Calculated properties

## orthorhombic AlLa3Ge (115) (Fmmm)
r²SCAN results
work function: 3.09 eV

## Fe3Al (Fm-3m), (331) surface
r²SCAN results
work function: 4.33 eV

## SrIn2P2 (P63/mmc), (10-10) surface
r2SCAN+rVV10 results
work function: 3.28 eV

## Hf3Rh2C2 (P-3m1), (0001) surface
r²SCAN results
work function: 4.50 eV